{"compound": "In2TeSe", "system": "sheet", "method": "HSE06@PBE", "calculated direct band gap [eV]": 1.720}
{"compound": "CdPTe3", "space_group": "No. 12", "method": "PBE+D3(BJ)", "calculated direct band gap [eV]": 0.459}